With r2SCAN meta-GGA, we obtain for rhombohedral Mg2 Sc1 Zn9 in R-3m a 3d-projected electron count per Sc site in the occupied bands of 2.3, a centroid of the occupied Sc 3d PDOS (EF = 0) of -1.76 eV, a 3d-projected electron count per Zn site in the occupied bands of 10 and a centroid of the occupied Zn 3d PDOS (EF = 0) of -7.97 eV.

Calculations on orthorhombic Br2 Cl1 U1 in Cmcm with r2SCAN+rVV10 yield a ⟨V_Bader⟩(U) of 21.3 Å³, a ⟨V_Bader⟩(Br) of 32.3 Å³ and a ⟨V_Bader⟩(Cl) of 29.5 Å³.

With r2SCAN+rVV10, we obtain for C8H24FeN2Se10Sn4 in I-4 an effective mass of electrons of 0.69 m₀.

Calculations on tetragonal Ag2 Ba1 Zn2 in I4/mmm with r2SCAN meta-GGA yield a second-order elastic constant C11 of 82.4 GPa, a second-order elastic constant C12 of 27.0 GPa, a second-order elastic constant C13 of 42.9 GPa, a second-order elastic constant C33 of 66.6 GPa, a second-order elastic constant C44 of 21.6 GPa and a second-order elastic constant C66 of 5.1 GPa.